We ran r2SCAN+D4 on the (001) surface of Mo2TeSe3 (Cmce) and found that its valence band maximum below the vacuum level is 5.21 eV.
When the (01-12) facet of CaTiO3 (R-3) is calculated with DFT-r2SCAN, the valence band maximum below the vacuum level is 5.70 eV.
We ran DFT (LDA) on the (0 1 0) facet of YAl3N4 (Cm) and found that its valence band maximum below the vacuum level is 4.39 eV.
When the (1 0 0) facet of monoclinic Tm2(CN2)3 is calculated with r2SCAN+rVV10 (remark: 4f levels left out), the valence band maximum below the vacuum level is 5.77 eV.
We ran r2SCAN+rVV10 on the (1 0 1) facet of Zn2SiSe4 (I-42m) and found that its valence band maximum below the vacuum level is 6.03 eV.
When the (110) surface of InAl26P27 (F-43m) is calculated with DFT-r2SCAN, the valence band maximum below the vacuum level is 5.95 eV.
When the (0001) facet of Mg2Al2Se4S (P-3m1) is calculated with r2SCAN+rVV10, the valence band maximum below the vacuum level is 5.21 eV.
We ran DFT-r2SCAN on the (1 1 -1) facet of MgP2 (C2/c) and found that its valence band maximum below the vacuum level is 4.43 eV.